Calculated properties

With DFT (PBEsol), we obtain for trigonal magnesium cadmium zinc oxide (MgCdZn4O6) in P3, trigonal a compression modulus of 133 GPa. Calculations on the point defect Mn_{Si} in monoclinic Ge5Si in P21, monoclinic (site fraction 1/4) with DFT (PBE) (remark: doubtful: it includes the strain energy of another functional's geometry) yield a substitution energy E_sub of 1.49 eV.